First-principles data

formula; symmetry; theory; result
WO(PO4); P212121; r2SCAN+U; "nearest neighbours (P–O) 1.52 Å; nearest neighbours (W–O) 1.78 Å"
tetragonal Zr5Si3; #140; DFT (r2SCAN); "nearest neighbours (Si–Si) 2.51 Å; nearest neighbours (Zr–Si) 2.75 Å"
orthorhombic Sr3Zn2Al2; #57; DFT (r2SCAN); "nearest neighbours (Zn–Al) 2.69 Å; nearest neighbours (Sr–Al) 3.23 Å; nearest neighbours (Sr–Zn) 3.28 Å"
trigonal EuAl2Si2O8; #147; DFT (r2SCAN); "nearest neighbours (Si–O) 1.59 Å; nearest neighbours (Al–O) 1.70 Å; nearest neighbours (Eu–O) 2.60 Å"
tetragonal Nb4Rh5As5; #82; DFT (r2SCAN); "nearest neighbours (Nb–Rh) 2.51 Å; nearest neighbours (Rh–As) 2.51 Å"
Ca2Ti2SnO8; C2/m; DFT (r2SCAN); "nearest neighbours (Ti–O) 1.89 Å; nearest neighbours (Sn–O) 2.06 Å; nearest neighbours (Ca–O) 2.31 Å"
orthorhombic KBaPS4; #62; r2SCAN+rVV10; "nearest neighbours (P–S) 2.04 Å; nearest neighbours (Ba–S) 3.12 Å; nearest neighbours (K–S) 3.39 Å"
orthorhombic Sc2Sn5; #59; DFT (r2SCAN); "nearest neighbours (Sn–Sn) 2.93 Å; nearest neighbours (Sc–Sn) 3.06 Å"
monoclinic Sr8AsN4; #12; r2SCAN+rVV10; "nearest neighbours (Sr–N) 2.50 Å; nearest neighbours (Sr–As) 3.12 Å"
WMn2B4; Immm; DFT (r2SCAN); "nearest neighbours (B–B) 1.79 Å; nearest neighbours (Mn–B) 2.14 Å; nearest neighbours (W–B) 2.34 Å"
tetragonal VRh2Au2; #139; DFT (r2SCAN); "nearest neighbours (V–Rh) 2.57 Å; nearest neighbours (Au–Au) 2.80 Å"
monoclinic In2ThSnTe4; #10; r2SCAN+rVV10; "nearest neighbours (Th–Te) 3.11 Å; nearest neighbours (Sn–Te) 3.19 Å; nearest neighbours (In–Te) 3.33 Å"
trigonal KTlRhF6; #149; DFT (r2SCAN); "nearest neighbours (Rh–F) 1.94 Å; nearest neighbours (Tl–F) 2.56 Å; nearest neighbours (K–F) 2.69 Å"
orthorhombic ordered Ba0.5Ca0.5TiO3; #38; DFT (r2SCAN); "nearest neighbours (Ti–O) 1.78 Å; nearest neighbours (Ca–O) 2.37 Å; nearest neighbours (Ba–O) 2.63 Å"
monoclinic C10H12O3; #4; r2SCAN+rVV10; "nearest neighbours (H–O) 0.98 Å; nearest neighbours (C–H) 1.08 Å; nearest neighbours (C–O) 1.22 Å; nearest neighbours (C–C) 1.39 Å"
AcIrF7; P21; DFT (r2SCAN); "nearest neighbours (Ir–F) 1.91 Å; nearest neighbours (Ac–F) 2.41 Å"
tetragonal CaF; #129; r2SCAN+rVV10; nearest neighbours (Ca–F) 2.32 Å
tetragonal CrNi14As; #123; DFT (r2SCAN); "nearest neighbours (Ni–Ni) 2.46 Å; nearest neighbours (Cr–Ni) 2.49 Å; nearest neighbours (Ni–As) 2.49 Å"
hexagonal Mg4RhPtSn2; #187; DFT (r2SCAN); "nearest neighbours (Pt–Sn) 2.63 Å; nearest neighbours (Rh–Sn) 2.63 Å; nearest neighbours (Mg–Rh) 2.76 Å; nearest neighbours (Mg–Pt) 2.83 Å"
Hf3Fe8Al; R3m; DFT (r2SCAN); "nearest neighbours (Fe–Fe) 2.43 Å; nearest neighbours (Hf–Fe) 2.82 Å; nearest neighbours (Fe–Al) 2.83 Å"
rhombohedral NaTl2AsI6; #146; r2SCAN+rVV10; "nearest neighbours (As–I) 2.86 Å; nearest neighbours (Na–I) 3.09 Å; nearest neighbours (Tl–I) 3.47 Å"
CsHg2AlS4; I222; r2SCAN+rVV10; "nearest neighbours (Al–S) 2.27 Å; nearest neighbours (Hg–S) 2.36 Å; nearest neighbours (Cs–S) 3.50 Å"
monoclinic Ni2CoBr6; #12; r2SCAN+U+rVV10; "nearest neighbours (Ni–Br) 2.55 Å; nearest neighbours (Co–Br) 2.58 Å"
tetragonal SrScAs; #129; r2SCAN+rVV10; "nearest neighbours (Sc–As) 2.79 Å; nearest neighbours (Sr–As) 3.27 Å"
cubic NbMnSb; #216; DFT (r2SCAN); "nearest neighbours (Mn–Sb) 2.63 Å; nearest neighbours (Nb–Mn) 2.63 Å"
tetragonal Ta2Au; #136; DFT (r2SCAN); "nearest neighbours (Ta–Ta) 2.60 Å; nearest neighbours (Au–Au) 2.76 Å"
Y3PtZn3Ge2; P-62m; DFT (r2SCAN); "nearest neighbours (Pt–Zn) 2.66 Å; nearest neighbours (Zn–Ge) 2.73 Å; nearest neighbours (Y–Pt) 2.87 Å"
orthorhombic LaCuZn; #62; DFT (r2SCAN); "nearest neighbours (Cu–Zn) 2.62 Å; nearest neighbours (La–Cu) 3.00 Å"
tetragonal Ru2AuZn9; #123; DFT (r2SCAN); "nearest neighbours (Ru–Zn) 2.60 Å; nearest neighbours (Zn–Zn) 2.62 Å; nearest neighbours (Au–Zn) 2.68 Å"
orthorhombic La2Cu4Zn5; #69; DFT (r2SCAN); "nearest neighbours (Cu–Zn) 2.49 Å; nearest neighbours (La–Cu) 3.02 Å"
GdAgTl; P-6m2; DFT (r2SCAN); "nearest neighbours (Ag–Tl) 2.84 Å; nearest neighbours (Gd–Ag) 3.32 Å"
orthorhombic NbFePd4; #65; DFT (r2SCAN); "nearest neighbours (Nb–Pd) 2.68 Å; nearest neighbours (Fe–Pd) 2.69 Å"